First-principles data

compound; space group; theory; n-type DOS effective mass [m_e]; NC (300 K) [cm^-3]; energy separation between the two lowest conduction bands [eV]; hole effective mass [m_e]; mh* (DOS) [m_e]; valence band effective density of states Nv at 300 K [cm^-3]
trigonal Rb3Li2PbCl9; P-3m1; r²SCAN+rVV10; 0.51; 9.2e+18; 4.97; 2.9; 4.4; 2.3e+20